First-principles data

* Cu2HgSiTe3S (Cm): r²SCAN+rVV10 energy of formation -0.20 eV per atom